{"formula": "pristine Cu(111)", "case": "surface Cu atom (bonded to 9 Cu, and to 2 C of the adsorbate; 0.1 Å above the adsorbate-free surface's top heavy atom; one of 2 alike) beside intact adsorbed CpH, at a coverage of 1.14/nm²", "xc": "r²SCAN+rVV10", "shortest Cu-Cu bond distance [Å]": 2.50, "max. Cu-Cu bond distance [Å]": 2.62, "shortest Cu–C_ads bond distance [Å]": 2.19, "max. Cu-C bond length (substrate-adsorbate) [Å]": 2.31}